Calculated properties

crystal & space group & system & theory & remark & result \\
\hline
Cs2KLa3TeSe5 & Cm & - & r2SCAN & - & ε_∞ (isotropic average) 4.892; static refractive index n(0) averaged over directions 2.212 \\
Cu2GaAlSe2S2 & P1 & - & PBEsol & doubtful & ε_∞ (isotropic average) 8.772; static refractive index n(0) averaged over directions 2.962 \\
SrPbBr4 & P4/mmm & - & r2SCAN & - & ε_∞ (isotropic average) 4.035; static refractive index n(0) averaged over directions 2.009; birefringence (n_e − n_o) -0.043 \\
KMg4SbBi2 & P4/mmm & - & PBEsol & doubtful: two programs disagree under PBEsol & ε_∞ (isotropic average) 11.44; static refractive index n(0) averaged over directions 3.383 \\
K2BaMo2O8 & R-3m & [1-100] axis strained uniaxially by -2% & r²SCAN+D3(BJ)-ATM & - & ε_∞ (isotropic average) 2.956; static refractive index n(0) averaged over directions 1.719 \\
Rb2SnCl2I4 & C2/m & - & r2SCAN & doubtful & ε_∞ (isotropic average) 3.543; static refractive index n(0) averaged over directions 1.882 \\
CuMg2AlS4 & I-42m & - & r2SCAN & - & ε_∞ (isotropic average) 4.741; static refractive index n(0) averaged over directions 2.177; birefringence (n_e − n_o) -0.069 \\
BaSr2In4O9 & R32 & - & PBEsol & - & ε_∞ (isotropic average) 4.617; static refractive index n(0) averaged over directions 2.149; birefringence (n_e − n_o) 0.041 \\
RbLiCdO2 & P3m1 & - & PBEsol & doubtful & ε_∞ (isotropic average) 4.253; static refractive index n(0) averaged over directions 2.062 \\
Sr2Sb2O2S3 & C2/m & - & LDA & doubtful & ε_∞ (isotropic average) 9.002; static refractive index n(0) averaged over directions 3.000 \\
KRbMg3GeP4 & P2 & - & r2SCAN & - & ε_∞ (isotropic average) 5.887; static refractive index n(0) averaged over directions 2.426 \\
GePbSi3C4Sn & P1 & - & PBEsol & doubtful & ε_∞ (isotropic average) 12.58; static refractive index n(0) averaged over directions 3.547 \\